{"formula": "Ag1 Cu1 N4 P2", "sg": "P2221, no. 17", "case": "SL with (m, n) = (2, 2)", "xc": "r2SCAN meta-GGA", "electron effective mass [m0]": 0.46}
{"formula": "cristobalite-type GeO2", "sg": "P41212, no. 92", "xc": "DFT (PBEsol)", "electron effective mass [m0]": 0.45}
{"formula": "chalcopyrite-type CuPN2", "xc": "HSE06 hybrid DFT", "electron effective mass [m0]": 0.38}
{"formula": "CsKCAs2", "sg": "Cm", "case": "3 + 3 superlattice", "xc": "DFT-LDA", "remark": "doubtful", "electron effective mass [m0]": 1.22}
{"formula": "Rb2AlGaS4", "sg": "Pm", "case": "2 + 2 superlattice", "xc": "DFT (PBEsol)", "electron effective mass [m0]": 0.40}
{"formula": "Ca1 Na2 Sb2 Sr1", "sg": "P-4m2, no. 115", "case": "SL with (m, n) = (1, 1)", "xc": "WC", "remark": "doubtful", "electron effective mass [m0]": 0.62}
{"formula": "Ge1 Hf2 O8 Si1", "sg": "P2/c, no. 13", "case": "SL with (m, n) = (2, 2)", "xc": "r2SCAN meta-GGA", "electron effective mass [m0]": 0.63}
{"formula": "NaSrSb", "sg": "F-43m", "xc": "TASK", "electron effective mass [m0]": 0.66}
{"formula": "Bi2TaVO8", "sg": "I-4m2", "case": "1 + 1 superlattice", "xc": "r2SCAN meta-GGA", "remark": "doubtful", "electron effective mass [m0]": 2.24}
{"formula": "Al2 Be1 Te4", "sg": "I-4, no. 82", "xc": "r2SCAN meta-GGA", "remark": "doubtful", "electron effective mass [m0]": 1.20}
{"formula": "zinc-blende ZnS", "xc": "DFT-LDA", "electron effective mass [m0]": 0.15, "measured": "electron mass = 0.34 m_e (zincblende, average mass at zone centre)"}
{"formula": "Na2SrS2", "sg": "P-3m1", "xc": "WC", "electron effective mass [m0]": 0.27}
{"formula": "Na2 S1 Se1 Sr1", "sg": "P-3m1, no. 164", "case": "SL with (m, n) = (2, 2)", "xc": "DFT (PBEsol)", "electron effective mass [m0]": 0.24}
{"formula": "Al1 Cu2 In1 S2 Se1 Te1", "sg": "P1, no. 1", "case": "SL with (m, n) = (1, 1)", "xc": "r2SCAN meta-GGA", "electron effective mass [m0]": 0.15}
{"formula": "Ba1 Cl1 H1 O1", "sg": "P63mc, no. 186", "xc": "r2SCAN meta-GGA", "electron effective mass [m0]": 0.44}
{"formula": "InSe", "sg": "Pnnm", "xc": "PBEsol+D3(BJ)", "electron effective mass [m0]": 0.22, "measured": "InSe (phase not stated): electron mass = 0.143 m_e"}
{"formula": "Ir1 Se1 Sn1", "sg": "P21/c, no. 14", "xc": "AM05", "electron effective mass [m0]": 2.65}
{"formula": "C4 Cu2 K1 Rb1", "sg": "P4/mmm, no. 123", "case": "SL with (m, n) = (1, 1)", "xc": "DFT-LDA", "remark": "doubtful", "electron effective mass [m0]": 0.53}
{"formula": "Al1 As2 Ga1 In2 Sb2", "sg": "Cm, no. 8", "case": "SL with (m, n) = (2, 2)", "xc": "LAK", "electron effective mass [m0]": 0.06}
{"formula": "Cd2 Mg2 S1 Se3", "sg": "Cm, no. 8", "xc": "r2SCAN meta-GGA", "electron effective mass [m0]": 0.17}
{"formula": "NbSe2H", "sg": "R3m", "xc": "mBJ", "electron effective mass [m0]": 0.67}
{"formula": "La1 O8 Ta2 Y1", "sg": "Cm, no. 8", "case": "SL with (m, n) = (1, 1)", "xc": "DFT (PBEsol)", "electron effective mass [m0]": 1.16}
{"formula": "As2 Cu1 Mg1 Y1", "sg": "P3m1, no. 156", "xc": "MS-B86bl", "remark": "doubtful: the gap is so narrow that the bands may be inverted", "electron effective mass [m0]": 0.42}
{"formula": "Ba1 Cs1 Sb1", "sg": "P63/mmc, no. 194", "xc": "TPSS", "electron effective mass [m0]": 0.27}